| Formula | Case | Method | Remark | Gibbs free energy of reaction at 25 °C [kJ mol⁻¹] |
|---|---|---|---|---|
| the aqueous reaction Si(OH)2(CH3)(OSiH3) + HF → SiF(OH)2(CH3) + SiH3(OH) | undissociated molecules at 1 mol/L in pure water, no explicit solvent | r²SCAN-D4/SMD//B3LYP-D4 | checked against only a few measurements; the continuum hydrates HF too weakly | -36.9 |